DFT results

Task: estimate the HSE06 hybrid DFT result for Cu_C in cubic diamond (carbon) (charge -2, spin 1/2, about Cs symmetry, nucleus: C with 3 C at 1.48 to 1.50 Å and 1 Cu at 1.78 Å, 1.78 Å from the atom with the most spin, mean of 2 alike).
Answer: isotropic ¹³C hyperfine coupling constant 6.64 MHz, b(¹³C) (where A∥ = a + 2b) 7.35 MHz, local spin population from Voronoi analysis 0.053 electrons, site-projected net spin of s character (PAW sphere) 0.002 electrons and atomic p spin population ρ_p (PAW sphere) 0.033 electrons

Task: estimate the r2SCAN+rVV10 result for the C2H6 adsorption complex on clean Mo(110) (associative (non-dissociative) adsorption at 0.89 nm⁻²) (remark: this method missed its lab check).
Answer: adsorption energy (negative if bound) -0.33 eV

Task: estimate the r2SCAN-D4//ωB97X-D3(BJ) result for the prereaction complex for the addition MoO2F2(g) + CH3OH(g) → MoO(CH3O)(OH)F2(g) (spin multiplicity 1) (remark: not checked against measurements).
Answer: enthalpy relative to the separated reactants at 298 K -62.1 kJ mol⁻¹

Q: What does HSE06//r2SCAN+rVV10 give for initially bare Ge(100), with buckled dimers (p(2×2)), after adsorbing 12.5 Cl per nm² (1.28 nm² cell) (remark: a rebuilt layer, which a real surface needn't reach; r2SCAN+rVV10 missed its lab check on level shifts)?
A: The shift of the vacuum level from the unmodified surface, relative to the potential deep in the slab is 1.69 eV.

Task: estimate the HSE06 ΔSCF on r2SCAN+rVV10 geometries result for a surface Hf atom (bonded to 7 O, and to F of the adsorbate; 1.9 Å below the adsorbate-free surface's top heavy atom) beside intact adsorbed MoF6 on HfO2(-111) (monoclinic, hydroxylated, 2.3 terminal OH nm⁻² + 2.3 bridging OH nm⁻²) (θ = 0.76 nm⁻²) (remark: its lab check passed, but had no case like this; partly dissociated, with a bond stretched by over 18%; less sure for a transition metal in a compound).
Answer: hafnium 4f7/2 core-electron binding energy shift (ΔCEBE) from the same level in the substrate 0.45 eV

Q: What does HSE06 hybrid DFT give for Co_i in GaN (gallium mononitride) (minimum-energy configuration at every charge state) (remark: not checked against measurements)?
A: The lowest principal elastic dipole moment at charge +1 and E_F = E_v (positive sign: defect expands the lattice) is 7.4 eV, the median eigenvalue of P_ij for q = +1 and E_F = E_v (positive = lattice expansion) is 14.5 eV and the maximum principal elastic dipole, charge +1, E_F − E_VBM = 0 (positive for expansion) is 14.5 eV.

Q: What does r2SCAN meta-GGA give for a Zn atom (bonded to 3 O and 1 H; to 4 O without the defect; 1.72 Å from the defect) at an O vacancy holding one H (charge +1; as H on metal; the missing O was bonded to 1 In, 1 Ga and 1 Zn; nearest metals Ga at 1.6 Å, Zn at 2.0 Å, In at 2.4 Å, Zn at 3.5 Å and Zn at 3.7 Å) in amorphous InGaZnO_x (In/Ga/Zn molar ratio 2/1/2) (remark: not checked against measurements; a learned potential made the glass; without the cell's charged background, about 0.2 eV higher per unit of positive charge; with the core hole its sign may differ)?
A: The Zn 1s binding energy shift in the initial-state approximation, relative to the Zn mean in the pristine film is 0.94 eV and the initial-state Zn 1s core-level binding energy shift relative to the same atom in the defect-free structure is 0.98 eV.

Q: What does r2SCAN+rVV10 give for the reaction Ru(dmbd)(CO)3 → Ru(dmbd)(CO)2* + CO* (Ru(dmbd)(CO)3 = tricarbonyl(2,3-dimethylbutadiene)ruthenium) at a full inhibitor layer of bis(dimethylamino)dimethylsilane (bound by SiMe2(NMe2)2 → SiC6H17N2* + ½ H2; 1.9 per nm²) on bare Ru(0001) (1.57 nm² cell) (remark: not checked against measurements; the inhibitors move aside, over an unknown barrier)?
A: The ΔE, separated reactants → adsorbed products is -2.58 eV.

Q: What does RPBE on rev-vdW-DF2 geometries give for one Ir atom on free-standing monolayer 1H-TaS2 with two S vacancies, one in each face and as close as they can be (remark: not checked against measurements; leaving the opening costs more)?
A: The barrier to cross the sheet from its landing position is 1.71 eV.

Q: What does rev-vdW-DF2 give for one Ta atom on suspended single-layer 1H-TaS2 with two vertically aligned S vacancies, one per face (remark: not checked against measurements)?
A: The barrier to cross the sheet from its landing position is 2.08 eV.

Q: What does DD-PBE0 on r2SCAN geometries give for an additional Ba atom in carbon-doped oxide (SiCOH) with one methyl per Si atom (q = 0, ensemble mean over amorphous models, lowest-energy site in each) (remark: not checked against measurements; the glass is a bond-switching model)?
A: The E_sol (ref. free Ba atom) is -1.40 eV.

Task: estimate the one-shot HSE06 on r2SCAN+rVV10 orbitals and geometries result for a t-HfO2 (101) slab in vacuum (P42/nmc, 6 cation layers) (indexed on a 3.6 × 3.6 × 5.2 Å cell, bare, doped with 1 Nb for Hf and 1 N for O per 45 Å² cell, dopants in the middle layers) (remark: not checked against measurements; the doped film is only metastable; the k-mesh can miss a band edge).
Answer: E_vac − E_VBM at the surface with the higher E_vac 7.85 eV, ionisation potential referenced to the lower of the two faces' vacuum levels 7.82 eV, electron affinity E_ea of the termination with the higher vacuum energy 2.85 eV, electron affinity of the surface with the lower vacuum level 2.81 eV and calculated energy band gap (counting any surface states) 5.01 eV

Task: estimate the r2SCAN-D4/SMD//B3LYP-D4 with 12 explicit outer waters result for the aqueous complexation of the [Ag(H2O)4]⁺ cation by the CH2N5⁻ anion to produce [Ag(CH2N5)(H2O)] + 3 H2O (ligand, in any protonation state: 5-aminotetrazolate) (remark: the same calculation in ωB97M-V/SMD missed its lab check; the method's mean absolute error on like measurements is 1.9 log units).
Answer: log stability constant (log₁₀ K) at 25 °C 3.3

Task: estimate the ωB97X-D3(BJ) result for gaseous ZnBr (name: zinc monobromide).
Answer: energy of zero-point vibrations 0.017 eV and harmonic frequency 282 1/cm

Q: What does a mean-field microkinetic model on optB88-vdW//rev-vdW-DF2 (worse than guessing on published processes) give for two-step thermal ALD of Al3Sc by exposure of Al/Sc-terminated Al3Sc(111) to the [Sc(acac)3] precursor and then the AlH(CH3)2 co-reactant (doses: 10 Pa for 2 s then 100 Pa for 10 s, with 5 s purges, acac: acetylacetonate) (remark: this model missed its lab check; the model has no sink for the precursor's carbon, so any that stays limits growth; the cycles deposit an excess of the co-reactant's metal, with solid C favoured; the co-reactant alone keeps depositing its own metal)?
A: The net growth per cycle (GPC) of Al at 200 °C is 780 atoms/nm², the net growth per cycle (GPC) of Sc at 200 °C is 0.00 atoms/nm², the net growth per cycle (GPC) of Al at 300 °C is 38000 atoms/nm², the net growth per cycle (GPC) of Sc at 300 °C is 0.010 atoms/nm², the net growth per cycle (GPC) of Al at 400 °C is 130000 atoms/nm² and the net growth per cycle (GPC) of Sc at 400 °C is 0.00 atoms/nm².

Q: What does DD-r2SCAN give for interstitial H in alpha-quartz SiO2 in P3221 (net spin 0 μB at charge +1 and 1 μB at charge 0) (remark: one charge is never the lowest (negative U); one vibration describes it poorly; from an extrapolated curve; such barriers missed their lab check, and real ones can be far lower)?
A: The height of the crossing point above the initial-state minimum in the configuration coordinate diagram, electron capture at q = +1 is 0.10 eV and the Marcus electron-capture barrier, q = +1 is 0.13 eV.

Task: estimate the scalar-relativistic CCSD(T) result for an isolated neutral Ni–La atom pair (zero of energy at infinitely separated atoms, lowest electronic state obtained) (remark: not checked against measurements).
Answer: interatomic potential at 2 Å -2.150 eV

Q: What does r2SCAN+rVV10 give for one Ca atom on free-standing graphene with a divacancy (where it lands)?
A: The net Bader charge of Ca is 1.49 e, the Hirshfeld magnetic moment of Ca is 0.00 Bohr magnetons, the net magnetic moment (spin) is 0 Bohr magnetons and the closest Ca–C distance is 2.46 Å.

Task: estimate the PBEsol ΔSCF on r2SCAN+rVV10 geometries result for a Cl atom (in Al2Cl5; bonded to Al; one of 2 alike) of reacted Al2Cl6 (split into Al2Cl5 (on Cu) and Cl (on Cu)) on bare Cu(111) (coverage 1.14 per nm²) (remark: not checked against measurements; other products may be lower).
Answer: chemical shift of the chlorine 2p3/2 binding energy relative to chlorine bonded to aluminum in Al2Cl6 vapour, corrected by adding the work function of the adsorbate-free surface -2.73 eV

Task: estimate the CCSD(T)//ωB97X-D3(BJ) result for the FeF(CO) + F channel of gas-phase FeF2(CO) dissociation (remark: not checked against measurements).
Answer: dissociation energy at 0 K 5.01 eV

Q: What does LC-ωPBE-D3(BJ)/SMD//B3LYP-D4 give for the aqueous cleavage of the Si-F bond of SiH(SiH3)2-F (a cluster model of silicon after a halogen's etch) by water (3 further explicit waters, in pure water, associative path) (remark: this method missed its lab check)?
A: The overall free-energy barrier ΔG‡ (25 °C, largest climb from the reactants or any earlier minimum) is 65.4 kJ mol⁻¹ and the per-bond log10 TST rate (rate in s⁻¹) in water alone at T = 25 °C is 1.3.

Task: estimate the HSE06 hybrid DFT result for regular network O atom close to the interface of amorphous Al2O3 on amorphous In3GaZn2O8 (2.8 Å into the amorphous In3GaZn2O8 from interface 2, total charge +1, reaction: O-H → H on another O, sought towards the channel's middle) (remark: one path at one site in one model; not checked against measurements).
Answer: forward activation energy 0.12 eV, reverse energy barrier 0.19 eV and reaction energy -0.06 eV

Q: What does r2SCAN+rVV10 give for initially clean InP(110) with 2.0 adsorbed HBr molecules per nm² (cell area 1.47 nm²)?
A: The mean Bader charge before modification of surface P bonded to 1 H of the added atoms is -0.82 e, the mean QTAIM (Bader) atomic charge of surface P in the modified surface, 1 added H attached is -0.14 e, the average backbond length to In before the modification for surface P bound to 1 of the added H (intact backbonds only) is 2.528 Å and the d_bb(P–In), mean over intact back bonds, after modification, surface P bonded to 1 added H is 2.562 Å.

Task: estimate the r2SCAN+rVV10 result for Gd-doped polar orthorhombic Hf0.5Zr0.5O2 (Pca2₁) with Gd on 6.25% of cation sites and charge-compensating vacancies on 1.56% of O sites (Hf15Zr15Gd2O63 SQS (one configuration), (001) film strained biaxially by -3%, collective polarization reversal, o-t-o path) (remark: not checked against measurements).
Answer: activation barrier for ferroelectric switching 52.2 meV per formula unit, energy of the switched state referenced to the as-built state, dopants staying on the same sites 26.8 meV per formula unit and spontaneous polarization P_s (half the switched charge along c) 56.9 μC cm⁻²